PBEsol ΔSCF on r2SCAN+rVV10 geometries gives a C atom (in C12H31AlN3; bonded to 3 H and C; 1.6 Å above the adsorbate-free surface's top heavy atom; one of 3 alike) of reacted Al(NEt2)3 (turned into C12H31AlN3 (with H from the slab, on O)) on α-cristobalite SiO2(101) with 4.9 single silanols per nm² (coverage 0.61 per nm²) (remark: not checked against measurements; other products may be lower) a core-level C 1s binding-energy shift (relative to C bonded to 3 H and C in gaseous Al(NEt2)3) of -0.11 eV.